| Crystal | Space group | Case | Method | Remark | Atomic volume [A^3/atom] |
|---|---|---|---|---|---|
| ZnTi2O4 | Fd-3m | +2% biaxial strain in the (111) plane | DFT-PBEsol | - | 10.8 |
| HfFeMg4 | F-43m | - | mBEEF | not the ground state | 19.9 |